Q: What does ωB97M-V/SMD//B3LYP-D4 with no outer waters give for [Fe(C10H13N2O8)(H2O)](aq) (distorted octahedral, sextet, ligand bound by 2 amine N and 3 carboxyl O, protonated at carboxyl O; ligand, in any protonation state: ethylenediaminetetraacetate)?
A: The lowest iron–carboxyl oxygen Wiberg bond order is 0.32, the highest Wiberg bond index for coordination of the ligand's carboxyl oxygen to iron is 0.35, the lowest Wiberg bond order from iron to the ligand's amine N is 0.21, the highest Wiberg bond order from Fe to the ligand's amine N is 0.25 and the WBI for the Fe–O_water bond is 0.21.